Calculated properties

| formula | space group | case | functional | result |
|---|---|---|---|---|
| LiCuZnHfS4 | #16 | +2% [010] uniaxial strain, lateral dimensions fixed | PET-MAD-S 1.6 (machine-learned potential) | total energy per atom referenced to zero strain 1.847 meV atom⁻¹; uniaxial stress σ (positive in tension) 1.430 GPa |
| MnCo2PdNi4 | Pmmm | - | DFT-r2SCAN | net spin moment 1.30 μB/atom |
| Pt2NiCuAl6 | #156 | - | MACE-MPA-0 (machine-learned potential) | lowest optical-branch frequency at the BZ center (negative for an imaginary mode) 78.75 cm-1 |
| CsKCa2P2 | #99 | - | DD-RSH-CAM | calculated bandgap 2.51 eV |
| ZrNiGe2 | #129 | - | DFT-PBEsol | atomic volume 15.8 Å³/atom |
| Sr4SbPBr2 | #11 | - | DFT-PBEsol | hole effective mass (harmonic mean over directions) 0.503 m_e |
| WNi7 | #225 | - | optB88-vdW | net spin moment 0.00 μB/atom |
| neptunium monophosphide | #225 | - | PET-OMat-S (machine-learned potential) | polycrystalline shear modulus in the Voigt-Reuss-Hill approximation 21.08 GPa; Hill-averaged Young's modulus 57.02 GPa; elastic tensor component C11 198.9 GPa; elastic tensor component C12 -3.05 GPa; elastic tensor component C44 0.79 GPa; Hill-averaged Poisson ratio 0.352 |
| Ba4Cu4TeSSe4 | P-1 | - | DFT-r2SCAN | unit-cell edge length a 6.624 angstrom; lattice constant b 7.371 angstrom; lattice parameter c 8.547 angstrom; theoretical density 5.867 g cm⁻³; mean nearest-neighbour distance 2.655 angstrom |
| La2Ag2AlInGa4 | #25 | - | DFT-PBEsol | mean density of states in a window of roughly ±0.2 eV centred on EF 0.292 states/eV per atom; polycrystalline shear modulus in the Voigt-Reuss-Hill approximation 39.47 GPa; Hill-averaged Young's modulus 101.8 GPa; Hill-averaged Poisson ratio 0.289; longitudinal sound speed in the polycrystalline material 4.279 km/s; transverse elastic wave velocity in the polycrystal 2.331 km/s |
| TlInCdGeS4 | I222 | - | DFT (LDA) | hole effective mass (harmonic mean over directions) 0.670 m_e |
| Mn8Sn | #139 | - | PET-OMat-S (machine-learned potential) | polycrystalline shear modulus in the Voigt-Reuss-Hill approximation 78.12 GPa; Hill-averaged Young's modulus 207.1 GPa; elastic tensor component C11 309.1 GPa; elastic tensor component C12 116.6 GPa; elastic tensor component C13 169.1 GPa; elastic tensor component C33 252.6 GPa |